DFT results

| compound | case | functional | remark | E_seg relative to the middle of the film (negative means favorable) [eV per Nd] |
|---|---|---|---|---|
| a free-standing (101) film of 6 cation layers cut from tetragonal (P42/nmc) ZrO2 | indexed on a 3.6 × 3.6 × 5.2 Å cell, bare, doped with 2 Nd for Zr and 1 O vacancy per 45 Å² cell, dopants in the second cation layer | r²SCAN on r²SCAN+rVV10 geometries | the same calculation in r2SCAN+rVV10 missed its lab check; the doped film is only metastable with the dopants in the middle; includes a rearrangement of a face with the dopants in the middle | -0.457 |